DFT results

According to r2SCAN+rVV10, the reaction Nb-O + H2S → Nb-SH + H-O of one molecule with one Nb-O bond in Nb2O5 with an amorphous structure (single typical site, bond length 2.01 Å, target Nb coordination: 5 O, leaving O coordination: 2 Nb, bond angle at O: 141°, molecule alongside but not yet reacted) (remark: a learned potential made the glass; other bonds change too) has a partial charge of the attacked niobium from Bader analysis of 2.82 e, a net Bader charge on the departing O of -1.13 e, a QTAIM charge of the molecule's S atom of 0.12 e and a net atomic charge of the transferred H from Bader analysis of 0.00 e.